Calculated properties

r2SCAN predicts that Au3Ag [P6_3/mmc, hexagonal] has an E_form of -0.05 eV per atom.
BEEF-vdW gives Mn substituting for V (site 1 of 3) in V6MoRu [P4/mmm] (1 in 24) an electronic density of states near the Fermi level (within about 0.4 eV) of 0.934 states/eV per atom.